crystal; system; functional; remark; final-state energy relative to the isolated neutral site and gas-phase HF [eV]
regular near-interface Hf-O bond for (100)-oriented orthorhombic Hf₀.₅Zr₀.₅O₂ on amorphous SiO₂; 0.2 Å into the orthorhombic Hf0.5Zr0.5O2 from interface 1, total charge 0, reaction: among the atoms of Hf-O + HF, a step that breaks Zr-O, Hf-O, Hf-O, Hf-O, Si-O and F-H and forms Zr-O, Hf-O, Hf-O, Si-F and O-H; r2SCAN+rVV10; "one path at one site in one model; an end point may not be fully relaxed; the path dips below its end; not checked against measurements"; -0.62